## CaZn3F8 in Cm, neutral F vacancy (site 2 of 8), 36-atom cell, from the pure elements
r²SCAN+D3(BJ)-ATM results
defect formation energy: 5.76 eV

## Cu6SeS3Cl4 in R3
PBEsol+U results
remark: doubtful: it includes the strain energy of another functional's geometry
energy of mixing from Cu3Se2Cl2 and Cu3S2Cl2 in the I213 structure: -0.896 meV/atom

## NiCu2Al in R3m, (11-20) surface, 5.2 Å film
HSE06 results
work function: 4.03 eV

## Li$_{2}$CdSiSe$_{2}$STe in No. 8
HSE06 results
remark: doubtful: it includes the strain energy of another functional's geometry
energy of mixing from Li2CdSiSe3Te and Li2CdSiS3Te in the Cm structure: -3.308 meV/atom

## AlB2-type TaB$_{2}$ in No. 191, Br at the B position (BrB), 1-in-16 replacement
SG4 results
density of states within about 0.4 eV of the Fermi level: 0.296 states/eV per atom

## NiAgRuCu$_{2}$Al$_{5}$ in No. 8
HSE06 results
calculated band gap: 0.00 eV

## intermetallic RuIrCuAl in No. 99, (110) face, 8.1 Å slab
PBEsol+DMFT results
calculated band gap: 0.00 eV

## ordered LiBa$_{0.5}$Sr$_{0.25}$Ca$_{0.25}$P in No. 12
LDA results
remark: doubtful
mean electron mass: 0.44 electron masses

## zinc-blende BAs, P at the B position (PB), 1-in-27 replacement
r²SCAN results
remark: doubtful
substitution energy: 3.62 eV

## Ta2Pt2Se5Te3 in P3m1, Br substituting for Se (site 5 of 5), 1 in 20
rev-vdW-DF2 results
remark: doubtful: it includes the strain energy of another functional's geometry
substitution energy: 0.03 eV

## ruthenium silver oxide RuAgO$_{3}$ in No. 47
HISS results
density of states within about 0.4 eV of the Fermi level: 0.163 states/eV per atom

## intermetallic TiTaNbMn$_{3}$ in No. 139
MACE-MPA-0 (machine-learned potential) results
shear modulus (Hill average): 90.44 GPa
Young's modulus (Hill average): 240.1 GPa
highest zone-centre vibration of the computed cell: 286.5 cm⁻¹
energy of mixing from TiNb2Mn3 and TiTa2Mn3 in the P4/mmm structure: -0.400 meV/atom
Poisson's ratio (Hill average): 0.327
longitudinal speed of sound in a polycrystal: 6.061 km/s

## ordered CrS$_{1.5}$Se$_{0.5}$ in No. 156, neutral Se vacancy (VSe), 24 atoms per supercell
rVV10 results
remark: doubtful
net spin moment of the cell: 3.996 μB
largest spin moment on one atom: 1.511 μB

## Cu$_{2}$ZnSiSe$_{2}$Te$_{2}$ in No. 5, Sb at the Si position (SbSi), 1-in-4 replacement
r²SCAN results
lattice constant a: 13.00 Å
lattice constant b: 5.788 Å
lattice constant c: 5.792 Å
mean distance from the doped site to its 4 nearest neighbours: 2.768 Å
change in volume per atom: 2.629 %

## Ga7As5Sb2 in Imm2, Se substituting for Sb, 1 in 4
r²SCAN results
lattice constant a: 4.101 Å
lattice constant b: 28.76 Å
lattice constant c: 5.785 Å
mean distance from the doped site to its 4 nearest neighbours: 2.580 Å
change in volume per atom: -0.050 %

## indium sulfide InS in No. 58, C at the S position (CS), dopant: C, 6.25%
HISS results
calculated gap between filled and empty levels: 1.493 eV

## ordered HgSe$_{0.6}$Te$_{0.4}$ in No. 44, (100) face, 8.9 Å slab
LDA results
remark: doubtful: it includes the strain energy of another functional's geometry
surface energy: 0.27 J/m²

## scandium sulfide Sc$_{2}$S in No. 129, (101) face, 10.1 Å slab
LDA results
density of states within about 0.2 eV of the Fermi level: 1.052 states/eV per atom

## η-Mn3N2 in I4/mmm, (101) surface, 8.2 Å film
PET-OMat-S (machine-learned potential) results
remark: not the ground state
surface energy: 1.53 J/m²

## theta-TaN in P-6m2
r²SCAN results
lattice constant a: 2.936 Å
lattice constant c: 2.885 Å
density: 15.03 g/cm³
mean distance to the nearest neighbour: 2.226 Å
mean distance from Ta to its 6 nearest neighbours: 2.226 Å
experimental value: a = 2.925, c = 2.876 Å (δ, WC type, N-deficient, TaN0.80-TaN0.90); TaN (phase not stated): density = 13.7 g/cm³ (bulk)

## intermetallic Ti$_{3}$Pt$_{5}$ in No. 123, (110) face, 7.0 Å slab
HSE06 results
remark: doubtful: it includes the strain energy of another functional's geometry
surface energy: 1.63 J/m²

## zinc lead fluoride ZnPbF$_{6}$ in No. 148, (11$\bar{2}$0) face, 13.1 Å slab
HISS+SOC results
calculated smallest direct gap: 4.978 eV

## yttrium bismuth antimonide Y$_{5}$Bi$_{4}$Sb in No. 71
PBEsol results
density of states within about 0.4 eV of the Fermi level: 0.178 states/eV per atom

## Sr2AlGeAs in P21/m
HSEsol results
calculated band gap: 0.57 eV

## Cs4TeSSe4 in Cm
MS0 results
volume: 40.8 Å³ per atom

## intermetallic Ta$_{2}$Rh$_{3}$ in No. 43, (100) face, 9.4 Å slab
r²SCAN results
surface energy: 2.54 J/m²

## intermetallic YNi$_{2}$Zn$_{4}$ in No. 136, (001) face, 8.0 Å slab
r²SCAN results
density of states within about 0.2 eV of the Fermi level: 0.519 states/eV per atom

## TaVMoC2 in R3m, (11-20) surface, 6.0 Å film
PBEsol results
work function: 3.98 eV

## Zr4CO in Pnc2, neutral Zr vacancy (next to 1 C and 2 O), 24-atom cell, from the pure elements
r²SCAN results
defect formation energy: 3.13 eV

## intermetallic Ni$_{2}$AuCu in No. 119
MACE-MPA-0 (machine-learned potential) results
volume: 12.9 Å³ per atom

## intermetallic LaSc$_{5}$Zn$_{4}$ in No. 123, (101) face, 9.8 Å slab
HSE06 results
density of states within about 0.2 eV of the Fermi level: 0.688 states/eV per atom

## strontium copper phosphide SrCuP in No. 187, (11$\bar{2}$0) face, 18.2 Å slab
r²SCAN+SOC results
density of states within about 0.2 eV of the Fermi level: 0.106 states/eV per atom